DFT results

Compound & Space group & Functional & Remark & Orientationally averaged effective hole mass (harmonic average) [m0] \\
\hline
Y$_2$In$_3$N$_5$ & R-3m, no. 166 & LDA & doubtful & 0.698 \\